DFT results

[optB88-vdW//rev-vdW-DF2] the reaction Al(C2H5)* → Al* + C2H5* on Al/Cu-terminated η2-CuAl(001) (axes b < c < a) (remark: this method puts whole depositions too far uphill): reaction energy (each species adsorbed separately) = -0.24 eV
[r2SCAN ΔSCF on r2SCAN+rVV10 geometries] a-InGaZnO₄ functionalized with OH at 6.9 groups/nm², O atom (in C5H8InO3; bonded to H and In, and to In of the surface; donating an H bond to O) of the adsorbed product of the step O-In(acac)2* + H2O → O-In(OH)(acac)* + Hacac (earlier: In(acac)3 binds at O-H and loses acac as Hacac), θ = 0.86 nm⁻² (remark: not checked against measurements; one small patch, and a learned potential made the glass; the surface is metastable, as it has a lower form; the product may have lower forms): core-level O 1s binding-energy shift (relative to O bonded to 2 H in gaseous H2O) = -4.37 eV, initial-state part of the O 1s shift (relative to O bonded to 2 H in gaseous H2O) = -0.95 eV, final-state (screening) part of the O 1s shift (relative to O bonded to 2 H in gaseous H2O) = -3.42 eV
[r²SCAN] amorphous multicomponent oxide with In, Ga and Zn cations in a mole ratio of 3:2:1, Zn atom (bonded to 4 O; to 5 O without the defect; 2.43 Å from the defect) at interstitial H (charge +1; as a hydroxyl; nearest metals Zn at 2.4 Å, Ga at 2.5 Å, Zn at 2.5 Å, In at 2.9 Å and In at 3.1 Å) (remark: not checked against measurements; a learned potential made the glass; without the cell's charged background, about 0.2 eV higher per unit of positive charge; with the core hole its sign may differ): initial-state Zn 1s binding-energy shift (relative to its element's mean in the defect-free film) = 0.12 eV, initial-state Zn 1s binding-energy shift (relative to the same atom without the defect) = 0.11 eV
[r²SCAN] SiC (F-43m), in biaxial tension in (100), equal strains in the plane, free along its normal: distance between the Si-C neighbours that the load stretches most (at 22% biaxial strain) = 2.088 Å, distance between the Si-C neighbours that the load stretches most (at 24% biaxial strain) = 2.108 Å, distance between the Si-C neighbours that the load stretches most (at 26% biaxial strain) = 2.129 Å, distance between the Si-C neighbours that the load stretches most (at 28% biaxial strain) = 2.147 Å, distance between the Si-C neighbours that the load stretches most (at 30% biaxial strain) = 2.165 Å, distance between the Si-C neighbours that the load stretches most (at 32% biaxial strain) = 2.141 Å
[harmonic transition-state theory on RPBE//rev-vdW-DF2] reaction NO* → N* + O* on Si/Ti-terminated C54-TiSi2(131) (axes a < b < c): log10 of the forward rate constant in s⁻¹ (200 °C) = 9.4, log10 of the forward rate constant in s⁻¹ (300 °C) = 10.0, log10 of the forward rate constant in s⁻¹ (400 °C) = 10.5, log10 of the backward rate constant in s⁻¹ (300 °C, per site at unit coverages) = -16.5
[LAK on r2SCAN geometries] amorphous multicomponent oxide with In, Ga and Zn cations in a mole ratio of 4:2:3, Ga atom (bonded to 4 O; 3.69 Å from the defect) at an O vacancy with one H 2.2 Å away (charge -1; as H on metal; the missing O was bonded to 2 In and 2 Ga; the metals nearest to the vacant site are In at 1.5 Å, Zn at 1.7 Å, In at 2.3 Å, Ga at 2.8 Å and Ga at 3.7 Å) (remark: such values missed their lab check; a learned potential made the glass; metals trap two of the electrons, and in HSE06 such forms are almost never as stable as charge +1; the sign means little, as η is near 1): quadrupole coupling C_Q of ⁷¹Ga = -17.8 MHz
[PBEsol] F diffusion along the coincidence interface of Ir(111) with Si-terminated 3C-SiC(111), matched at 4:3 surface cells, rotated by 30°, SiC strained by 1.9% and 1.9% (remark: the same calculation in r2SCAN missed its lab check; an idealized interface): migration barrier of the pair of substitutional F and a vacancy on Ir sites (along [-101]) = 3.01 eV, migration barrier of the pair of substitutional F and a vacancy on Ir sites (along [1-21]) = 3.01 eV, migration barrier of the interstitial F (along [-101]) = 0.66 eV, migration barrier of the interstitial F (along [1-21]) = 0.66 eV
[r2SCAN+rVV10] Y₂Si₂O₇ in the amorphous state, one Ne atom, at one cell's bottleneck, in a ring of 3 Y, 2 Si and 5 O atoms, centred 1.42 Å from the nearest atom of the undisturbed glass, closest contact Ne to O 2.32 Å (remark: not checked against measurements; a learned potential made the glass; bonds of the glass change): barrier to permeation (highest point of the easiest path through the glass, relative to the free gas) = 1.32 eV, barrier to diffusion (highest point of the easiest path through the glass, relative to the lowest site) = 1.33 eV, zero-point correction to the barrier to permeation = 0.04 eV
[harmonic transition-state theory on rev-vdW-DF2] H₂* → 2 H* on Ir(211) with 2.2 nm⁻² of preadsorbed hexafluoroacetylacetonate, 1.82 nm² cell, hfac: hexafluoroacetylacetonate (remark: this method missed its lab check on clean surfaces' barriers; the saddle is mainly another motion than the bond's breaking): log10 of the backward rate constant in s⁻¹ (300 °C, per site at unit coverages) = 6.2
[HSE06 on r2SCAN geometries] amorphous Ga-Zn oxide (Ga:Zn = 1:2), O atom (bonded to 1 Ga and 3 Zn; 1.85 Å from the defect) at interstitial H (charge +1; as a hydroxyl; nearest metals Ga at 2.4 Å, Zn at 2.5 Å, Zn at 2.5 Å, Zn at 2.7 Å and Zn at 2.7 Å) (remark: such values missed their lab check; a learned potential made the glass; includes a lasting rearrangement of the glass; the sign means little, as η is near 1): quadrupole coupling C_Q of ¹⁷O = 3.11 MHz
[HSE06 ΔSCF] ZrO₂/SiO₂ gate stack on Si(001), Si atom (bonded to 3 O at 1.62 to 1.66 Å and 1 Si at 2.51 Å; 1.2 Å from the defect's centre; 2.5 Å into the amorphous SiO2 from the Si/SiO2 interface at the channel's upper face) at an O vacancy (charge 0; 2.2 Å into the amorphous SiO2 from the Si/SiO2 interface at the channel's upper face) in a stack (remark: atoms' shifts narrowly missed their lab check; one small model of the interface; the frozen core made Si's shifts 12% too large in test molecules; includes this model's interface dipole): core-level Si 2p binding-energy shift (relative to the mean line inside the Si without the defect) = 3.07 eV
[DD-r2SCAN] baddeleyite-type hafnium oxide, Sn–S defect pair (Sn_Hf–S_O), most stable configuration of each charge state (remark: not checked against measurements): lowest principal value of the elastic dipole (positive if it expands the crystal) (charge -2, Fermi level at the valence band top) = 14.1 eV, middle principal value of the elastic dipole (positive if it expands the crystal) (charge -2, Fermi level at the valence band top) = 28.5 eV, highest principal value of the elastic dipole (positive if it expands the crystal) (charge -2, Fermi level at the valence band top) = 42.1 eV
[HSE06 on r2SCAN geometries] InAlP₂:Si (P-4m2, 12.5% of In sites, [Si] = 1.4×10²¹ cm⁻³), ordered alloy, periodically repeated neutral dopants, lattice constants fixed at the undoped r2SCAN values, no SOC (remark: not checked against measurements; the Fermi level is uncertain; the sampled k-points may miss some valleys): Fermi level above the conduction band edge = 0.403 eV
[rev-vdW-DF2] the reaction Ir(CH2CHCH2)(CH2CHCH)* → Ir(CH2CHCH2)* + CH2CHCH* on Al/Ir-terminated IrAl(110) precovered with 5.9 AlCl per nm², 1.02 nm² cell (remark: this method puts whole depositions too far uphill; the layer rearranges into a higher form than its reference, and a lower one may exist; an adsorbed state may be short-lived): reaction energy (each species adsorbed separately) = -2.16 eV
[optB88-vdW//rev-vdW-DF2] the reaction Si2Cl6* → 2 SiCl3* on Co/Si-terminated CoSi(100) precovered with 20.5 Co per nm², 1.17 nm² cell (remark: the same calculation in rev-vdW-DF2 missed its lab check on clean surfaces' barriers; the path may rise further; only an estimate, as no saddle converged; further bonds break past the saddle): energy of the transition state relative to the gas-phase reactant = -1.01 eV
[HISS] •Si≡C3 defect near the SiO₂/4H-SiC(11-20) interface, 0.8 Å into the 4H-SiC from interface 1, total charge 0, reaction: Si-H + H2O → Si-OH + H2 (remark: one path at one site in one model; the reactants have a lower arrangement; the products have a lower arrangement; not checked against measurements): reaction energy (final less initial state) = 1.23 eV
[PBEsol (partly with r2SCAN force constants) + T-matrix and Boltzmann transport] wurtzite BeO (P63mc), C on Be's site, charge -2, C relaxed off the site, like an interstitial beside a vacancy, no free-carrier scattering, 1e20 defects/cm³, averaged over directions (remark: the same calculation in r2SCAN missed its lab check on dopants that give free carriers; the defect's scattering is probably a little low): lattice thermal conductivity at 300 K (free paths limited by boundaries to 20 nm) = 36.3 W/(m K), lattice thermal conductivity at 300 K (free paths limited by boundaries to 100 nm) = 65.5 W/(m K), lattice thermal conductivity at 300 K (free paths limited by boundaries to 1000 nm) = 95.5 W/(m K)
[r2SCAN+rVV10] As₂Se₃ in the amorphous state, one CH4 molecule (remark: not checked against measurements; a learned potential made the glass): solution energy at the lowest site (from the free gas, negative if bound, median over 5 cells) = -0.12 eV, solution energy at the lowest site with zero-point energy (from the free gas, negative if bound, median over 5 cells) = -0.07 eV
[r2SCAN+rVV10 on rescaled rev-vdW-DF2 geometries] Sc in place of one Ni atom 1.4 Å below the Al-terminated NiAl(100) surface (remark: the same calculation in rev-vdW-DF2 missed its lab check on pure metals; the clean slab may be magnetic; metastable, as a structure with a displaced host atom lies lower): substitution energy (Sc taken from solid Sc, Ni returned to ferromagnetic solid Ni) = 1.58 eV
[rev-vdW-DF2 on r2SCAN+rVV10 geometries] OSG (SiCOH) with one methyl group per three Si atoms (modeled as Si₃₀C₁₀O₅₅H₃₀), reaction Si-CH3 + CH3OH → Si-OCH3 + CH4 of one molecule with one Si-CH3 bond, at one typical 1.83 Å bond, attacked Si bonded to O at 1.61, 1.62, 1.64 Å and C at 1.83 Å, leaving C bonded to 3 H and 1 Si at 110°, 111° and 112° to the bond (remark: not checked against measurements; the glass is a bond-switching model): energy of the molecule beside the bond before it reacts (relative to the free gas and the empty glass) = -0.09 eV
[rev-vdW-DF2] CH₂C adsorbate on the Si/Ti-terminated Ti₅Si₃(0001) facet (remark: this method missed its lab check; the program warned about an electronic state; an adsorbed atom has sunk below the surface): formation energy (against CH4(g) and H2(g)) = 1.05 eV
[r2SCAN+rVV10] single In adatom on θ-TaN(0001) carrying a complete NH layer on the next N sites, adsorbed without reacting with the surface (remark: this method missed its lab check; the program warned about an electronic state; the slab's magnetism may be an artefact; an idealized termination): binding energy against the free atom (positive if bound) = 2.14 eV
[LDA on r2SCAN+rVV10 geometries] T-phase (P4mm) PbZr₀.₅Ti₀.₅O₃ (001) layer between two grounded Rh (001) contacts, 16 cation planes thick, ending in (Zr,Ti)O2 below and PbO above, ordered alloy, fcc Rh strained to fit the film, single domain, at the bottom electrode (remark: the same calculation in r2SCAN+rVV10 missed its lab check; the electrode is strained by up to 6.0%; an interface reacted; includes any change in the interface's bonding): change in the electron barrier on polarization switching (pointing away from the electrode minus toward it) = 0.66 eV
[rev-vdW-DF2] the reaction N2H4* + Br* → NH2NH* + HBr* on Mo(321) precovered with 6.3 Br per nm², 1.11 nm² cell (remark: this method missed its lab check on clean surfaces' barriers; the layer rearranges into a higher form than its reference, and a lower one may exist): activation barrier from the separately adsorbed reactants = 1.80 eV, reverse activation barrier from the separately adsorbed products = 0.60 eV